Computed values

formula; space group; system; functional; result; measured
GeTeSe; I2_12_12_1; -; r2SCAN+rVV10; heat of formation -0.15 eV atom⁻¹; -
Cu3VO5; P-1; -; r2SCAN+U; heat of formation -1.37 eV atom⁻¹; -
calcium sulfate (CaSO4); Cm; -; DFT-r2SCAN; ion-clamped dielectric constant (r²SCAN) 2.01; CaSO4 (anhydrite, Cmcm): electronic permittivity = 2.5 (polycrystal, optical frequencies)
CuZn2AlTe4; I-42m; -; BEEF-vdW; net magnetic moment μ 0.00 μ_B/atom; -
ZnCo2HfO6; Pna2_1; no spin; r2SCAN+U; V/N 10.2 Å3/atom; -
FePtSi2; P2_1/m; -; DFT-r2SCAN; V/N 13.4 Å3/atom; -
diindium pentatelluride(I); -; -; a photovoltaic cell's simulation (drift-diffusion, with HSE06's gap and AMSET on r2SCAN's bands); "power conversion efficiency under 520 nm laser illumination 28.3 %; fill factor under 520 nm laser illumination 81 %; short-circuit current per unit incident power under 520 nm laser illumination 419 mA/W; open-circuit photovoltage under laser excitation at 520 nm 0.84 V"; -
TaNb3Mn8Sn4; Pm-3m; -; DFT-r2SCAN; net magnetic moment μ 1.36 μ_B/atom; -
CuSc2Te2F4; P4/mmm; -; r2SCAN+rVV10; "theoretical density 4.50 g/cm³; decomposition energy (negative if stable) 256 meV/atom; cohesive energy of the solid 4.91 eV atom⁻¹; total density of states (TDOS) at EF 0.21 per eV per atom"; -
Fe7CoRh6; R-3; (10-10)-oriented surface; DFT-r2SCAN; surface energy σ 2.27 J/m²; -
Cu2Zn2O3; Amm2; no spin; r2SCAN+U; heat of formation -1.06 eV atom⁻¹; -
CsCuTe3Se; P2_12_12_1; -; r2SCAN+rVV10; V/N 33.2 Å3/atom; -